Q: What does PBE+D3 give for AlGaIn₂O₆ in Cm?
A: The calculated energy band gap is 1.27 eV.

Q: What does PBEsol give for Fe₂DySi₂ in I4/mmm?
A: The crystallographic density D_x is 7.651 g/cc, the mean nearest-neighbor separation is 2.400 Å, the lattice parameter along the a axis is 3.901 Å, the unit-cell edge length c is 9.421 Å and the ⟨d⟩ from the Fe site to its 4 NNs is 2.242 Å.